Computed values

compound, space group, case, functional, remark, result
LiTaO3, -, "Li migration by the vacancy mechanism, rhombohedral, charge -1", CCSD(T) embedded in RPA+, not checked against measurements, barrier height for a single migration step of 3.75 Å (shortest jump length) 1.34 eV
Nb₂Zr₂C₃, C2/m, "(201̄) face, outermost layer Zr, subsurface C", DFT (r2SCAN), -, vacuum work function 3.43 eV
ordered CdSn₀.₅Ge₀.₅P₂, I4̄, V_{P} defect, r²SCAN with HSE06 band edges, -, "zero-phonon energy for electron capture at a centre of charge +1 0.83 eV; E_rel (e⁻ capture at q = +1) 0.25 eV; average phonon energy for electron capture in charge state +1 24 meV; lower limit of the Huang-Rhys parameter for electron capture at q = +1 10.5; classical NMP barrier (e⁻ capture, initial charge state +1) 0.33 eV; vertical emission energy for radiative electron capture by the +1 state 0.58 eV"
C12H12CdI2N6, P-1, "(010) surface, ending in H over C and NH2", r²SCAN+rVV10, -, E_cleav 15.7 meV/Å^2; mean tensile surface stress (τ11 + τ22)/2 0.1 N/m
Au₂SrSi₂, I4/mmm, magnesium dissolved at low concentration, DFT (r2SCAN), it replaces Au, ΔH_sol at saturation 0.43 eV; solute relaxation volume 4.8 Å³ per solute atom
stannite GaZn₂CuSe₄, I4̄2m, self-trapped hole (STH), DFT (r2SCAN), no self-trapped carrier was found, trapping energy E_trap 0.00 eV
IrPtSr₂O₆, C2/m, "(110) face, outermost layer O, subsurface Sr and, on the other side, outermost layer Pt, subsurface O", DFT (r2SCAN), -, average surface energy of the two slab faces 1.39 J/m2; mean direction-averaged surface stress (tensile positive) -0.3 N/m
Zn₂HgS₃, Fdd2, "neutral V_{S} defect, 16b site (0.02, 0.42, 0.62), under S-rich conditions", DFT (r2SCAN), -, ΔEf 1.87 eV
Al₃PdNiCoZr₃, P6̄, "(101̄0) face, outermost layer Pd, subsurface Zr", DFT (r2SCAN), -, vacuum work function 4.03 eV
RhSr₄O₆, R3̄c, "(112̄0) face, outermost layer 2 Sr, subsurface 2 O, from the bulk band edges", hybrid DFT (HSE06), -, VBM depth below vacuum 3.78 eV
FeSrP₂O₇, P2₁/c, "(001) face, outermost layer O, subsurface Sr, from the bulk band edges", r²SCAN+U, -, electron affinity 2.02 eV
β-silicon nitride, P6₃/m, Hf_{Si}–Si_{N}, PBE0, -, association energy (isolated defects minus complex) for (Hf_{Si}–Si_{N})⁺ from Hf_{Si}⁰ + Si_{N}⁺ -0.05 eV; association energy (isolated defects minus complex) for (Hf_{Si}–Si_{N})⁰ from Hf_{Si}⁰ + Si_{N}⁰ 0.48 eV; association energy (isolated defects minus complex) for (Hf_{Si}–Si_{N})⁻ from Hf_{Si}⁰ + Si_{N}⁻ -0.11 eV; association energy (isolated defects minus complex) for (Hf_{Si}–Si_{N})²⁻ from Hf_{Si}⁻ + Si_{N}⁻ -0.03 eV